Computed values

crystal & space group & case & functional & remark & result & measured \\
\hline
Sr4YSe5 & I4/m & Hf substituting for Sr, 1 in 16 & r²SCAN+SOC & doubtful: it includes the strain energy of another functional's geometry & energy of substitution 3.8 eV & - \\
Cs$_{2}$KCuF$_{6}$ & Fm-3m & - & r2SCAN meta-GGA & - & cell parameter a 8.947 Å & a = 8.894 Å (diffraction) \\
Ag$_{2}$MoBr$_{6}$ & - & point defect Ag$_{Mo}^{0}$ in a sheet, 36-atom cell, from the pure elements & r2SCAN meta-GGA & - & energy of formation 2.4 eV & - \\
(101)-oriented scheelite strontium tungstate surface & I4$_{1}$/a & 4.9 Å film & HSE06 hybrid DFT & - & theoretical E$_{g}$ 6.4 eV & - \\
Pb3SnS2Se2 & P4/mmm & (110) surface, 14.9 Å film & r2SCAN meta-GGA & - & surface energy σ 0.2 J m-2 & - \\
Y4SiSbTe2 & P2/m & - & HSE06 hybrid DFT & - & formation energy per atom -1.4 eV/atom & - \\
Cu$_{3}$VS$_{2}$Te$_{2}$ & Cmm2 & point defect Vac$_{Cu}^{0}$ (site 1 of 2), 32-atom cell, from the pure elements & SevenNet-0 (machine-learned potential) & - & energy of formation 0.6 eV & - \\
In$_{7}$GaAs$_{5}$Sb$_{3}$ & R3m & point defect Ga$_{In}^{0}$ (site 1 of 7), 48-atom cell & r2SCAN meta-GGA & - & mean outward displacement of first-shell atoms from the defect site -0.138 Å; maximum host-atom displacement 0.156 Å & - \\